Calculated properties

Compound	Space group	Case	Theory	Remark	Result
4H-SiC	P63mc	N on C's site, 4H polytype, hexagonal (h) C site, charge +1, no free-carrier scattering, 1e20 defects/cm³, averaged over directions	HSE06 (partly with r²SCAN force constants) + T-matrix and Boltzmann transport	the same calculation in r2SCAN missed its lab check on dopants that give free carriers; the defect's scattering is probably a little low	LTC at room temperature with the defect modelled solely by changes in interatomic force constants 455 W/(m K)
aqueous-phase scission of the germanium–silicon bond in Ge(SiH3)3-SiH3 (a molecular model for SiGe) by the OH⁻ ion	-	1 M etchant, +3 explicit H2O, direct reaction, no adduct formed	ωB97M-V/SMD//B3LYP-D4	this method missed its lab check; the change with temperature is unreliable; ωB97M-V's barriers for Ge and SiGe are far above those from measured etch rates	Δ‡G at 80 °C (greatest increase from the reactants or any preceding local minimum) 143.4 kJ/mol; log₁₀(k_TST/s⁻¹) per bond (80 °C, [etchant] = 1 M) -8.3
surface reaction RhF3* → RhF2* + F* on the Si-terminated MnP-type RhSi(011) surface (axes b < a < c)	-	-	rev-vdW-DF2	this method missed its lab check; a reactant or product has no intact minimum; further bonds break past the saddle	activation barrier relative to the adsorbed reactant 0.05 eV
tungsten disilicide	I4/mmm	vacancy-mediated In diffusion, substitutional on the Si site, paired with V_Si	r2SCAN	-	indium Bader net charge in the minimum-energy state 0.36 e; In magnetic moment in the lowest-energy configuration 0.0 μB; relaxation volume Ω_rel of the lowest-energy state 6.5 Å^3; shortest In–Si interatomic distance in the most stable configuration 2.61 Å; shortest In–W interatomic distance in the most stable configuration 2.64 Å